HSE06 hybrid DFT predicts that B_Zr in ordered Hf0.5Zr0.5O2 in Cmmm, #65 (Δμ_i = 0 for all elements, relative to the elemental phases) (remark: a hybrid suits this metal reservoir poorly; not checked against measurements) has a formation energy with Fermi level in mid gap of 5.92 eV, a most stable charge with Fermi level in mid gap of -1 e, a formation energy with Fermi level at valence band top (charge +3) of 4.21 eV and a formation energy with Fermi level at valence band top (charge -1) of 8.58 eV.

r²SCAN with HSE06 band edges gives interstitial Cr in zinc-blende GaP in F-43m (with the pure elements as reservoirs) (remark: a lower state may be missing; not checked against measurements) a formation energy with Fermi level in mid gap of 2.09 eV and a most stable charge with Fermi level in mid gap of 1 e.